Simulation summary

According to r2SCAN+rVV10, CsNb3O6 (P-62m, No. 189) has a net moment of 0.00 μB per atom.
At the r2SCAN+D4 level, the (10-14) surface plane of AlMo3Si2ON8H3 (P3m1, No. 156) (remark: may be polar) shows a surface energy of 2.88 J/m².
According to r2SCAN+rVV10, α-GeTe (R3m, No. 160) has a net moment of 0.00 μB per atom.
At the r2SCAN+D4 level, Ag8C31N24S (P1, No. 1) shows an energy of formation of 0.52 eV per atom.
At the DFT (r2SCAN) level, the (10-17) surface plane of LiCr4N5 (R-3m, No. 166) shows a surface energy of 1.52 J/m².
At the DFT (r2SCAN) level, Ce3CmO8 (Pm-3m) shows a bulk modulus of 187 GPa.
According to hybrid DFT (HSE06), Be2SeS (Pmn21) has a volume of 15.7 Å³ per atom.
At the DFT (r2SCAN) level, the (001) surface plane of Ti2ZnSb3 (P42/nmc, No. 137) shows an adsorption energy of H by r2SCAN of -0.07 eV, an adsorption energy of CH3 by r2SCAN of 0.64 eV and an adsorption energy of H less that of CH3 by r2SCAN of -0.71 eV.